Computed values

compound, system, method, remark, result
M-phase (P21/c) HfO2 (111) film with 3 layers of metal ions and vacuum on both sides, bare, PBEsol on r2SCAN+rVV10 geometries, not checked against measurements, specific surface energy (mean of both faces) 1.38 J/m^2; energy with respect to the bulk monoclinic (P21/c) phase 699.3 meV per cation; absolute vacuum-level difference between the two surfaces 0.00 eV
a free-standing (110) film of 4 cation layers cut from tetragonal (P42/nmc) Hf0.5Zr0.5O2, "indexed on a 3.6 × 3.6 × 5.2 Å cell, Hf and Zr in alternate planes, with 2 H2O taken up on each face per 26 Å² cell", r2SCAN on r2SCAN+rVV10 geometries, the same calculation in r2SCAN+rVV10 missed its lab check, "specific surface energy (mean of both faces, relative to the crystal and free H2O at 0 K) -0.27 J/m^2"
a free-standing (110) film of 8 cation layers cut from monoclinic (P21/c) ZrO2, with 3 H2O taken up on each face per 39 Å² cell, LDA on r2SCAN+rVV10 geometries, the same calculation in r2SCAN+rVV10 missed its lab check, "specific surface energy (mean of both faces, relative to the crystal and free H2O at 0 K) -0.62 J/m^2; reaction energy per H2O taken up by the bare film (negative if exothermic) -1.754 eV"